Ca2IrPd3As4 (space group P-4m2); DFT-r2SCAN; number of 5d electrons per iridium atom in filled states: 8.1; normalized first moment of the occupied Ir 5d projected density of states about E_F: -2.94 eV; number of 4d electrons per palladium atom in filled states: 9.2; normalized first moment of the occupied Pd 4d projected density of states about E_F: -3.72 eV; number of 4s electrons per arsenic atom in filled states: 1.7; normalized first moment of the occupied As 4s projected density of states about E_F: -11.63 eV
Y₂ZnTiO₆ (space group P2₁/c); DFT-r2SCAN; formation energy from the elements: -3.3 eV/atom
RbPuGeTe₃ (space group P2₁/m); r2SCAN+rVV10; Pu-site μ_spin magnitude (incl. SOC): 4.78 μ_B; net spin magnetic moment including spin–orbit interaction: 4.87 μB per formula unit
SrCeTi2O6 (space group I-42m); r2SCAN+U; P(E_F): -91 %
La₂YPt₄Ge₃ (space group P4̄m2); DFT-r2SCAN; N(E_F): 0.68 per eV per atom
Ti3Ir5 (space group Cmmm); DFT-r2SCAN; average volume of titanium atoms by Bader partitioning: 8.5 Å^3; average volume of iridium atoms by Bader partitioning: 18.3 Å^3
Ca₂MgPt₄Sn₃ (space group P4̄m2); DFT-r2SCAN; formation energy from the elements: -0.8 eV/atom
SrCu₃Si (space group Imma); DFT-r2SCAN; mean Bader effective charge Q_B of Sr: 1.38 e; mean Bader effective charge Q_B of Cu: -0.35 e; mean Bader effective charge Q_B of Si: -0.34 e
Zr3TiPd2 (space group P4mm); DFT-r2SCAN; σ_abs/V for a small spherical nanoparticle in water at λ = 400–700 nm: 14 μm²/μm³; σ_abs/V for a small spherical nanoparticle in water at λ = 700–1350 nm: 3.6 μm²/μm³
La₂Mg₃Cu₂ (space group C2/m); DFT-r2SCAN; NN Cu–Cu separation: 2.47 Å; distance between the nearest magnesium and copper atoms: 2.70 Å; distance between the nearest lanthanum and copper atoms: 2.89 Å
BaNiPuO₆ (space group P2₁/c); r2SCAN+U shifted to the HSE06 gap; theoretical excess of the optical onset over the energy gap: 0.12 eV; direct absorption onset at α = 10 μm⁻¹: 3.02 eV; direct absorption coefficient at 589 nm: 0.00 per μm; maximum theoretical PV efficiency for a 0.5-micrometer-thick absorber (direct absorption only): 15.7 %
C₅H₉FN₂O₃ (space group P2₁2₁2₁); r2SCAN+rVV10; distance between the nearest hydrogen and nitrogen atoms: 1.02 Å; distance between the nearest carbon and hydrogen atoms: 1.09 Å; distance between the nearest carbon and oxygen atoms: 1.25 Å; distance between the nearest carbon and fluorine atoms: 1.41 Å
LaMg9Pd3 (space group C2/m); DFT-r2SCAN; mean Bader effective charge Q_B of La: 1.11 e; mean Bader effective charge Q_B of Mg: 1.10 e; mean Bader effective charge Q_B of Pd: -3.67 e
Hf₅PdSb₃ (space group P6₃/mcm); DFT-r2SCAN; mean Bader effective charge Q_B of Hf: 1.20 e; mean Bader effective charge Q_B of Pd: -1.38 e; mean Bader effective charge Q_B of Sb: -1.54 e
La₂MgMnO₆ (space group C2/m); r2SCAN+U; net spin moment: 0.0 μB per atom
PbNi2F9 (space group C2); r2SCAN+U; electron DOS effective mass: 5.4 m0; conduction band effective density of states N_c at 300 K: 3.1e+20 cm⁻³; energy offset of the next same-spin conduction band: 0.10 eV; hole effective mass m_h*: 15 m0; density-of-states mass m_d* for holes: 8.2 m0; effective density of states for holes at T = 300 K: 5.9e+20 cm⁻³